{"formula": "Cs2TaBr6 (0001) surface", "sg": "P-3m1, No. 164", "case": "slab thickness = 18.8 Å", "xc": "MS0", "electron work function [eV]": 3.38}
{"formula": "GeSiCSn", "sg": "Pm", "case": "neutral Sn vacancy (site 2 of 2), 32-atom cell", "xc": "DFT (r2SCAN)", "remark": "doubtful: the result may have an error that comes from the set-up or the analysis", "average outward movement of the atoms coordinating the defect site [Å]": 0.278}